rhombohedral Al$_{2}$As$_{3}$Ga$_{2}$Sb (R3m), +1.5% (11$\bar{2}$0) biaxial strain | PET-OMat-S (machine-learned potential) | ΔE vs. the undeformed cell: 4.309 meV per atom | mean in-plane stress σ$_{∥}$ (positive = tensile): 1.809 GPa
orthorhombic CoMnPd$_{2}$ (Pmmm), -1.2% (100) biaxial strain | PET-OMat-S (machine-learned potential) | ΔE vs. the undeformed cell: 3.482 meV per atom | mean in-plane stress σ$_{∥}$ (positive = tensile): -3.315 GPa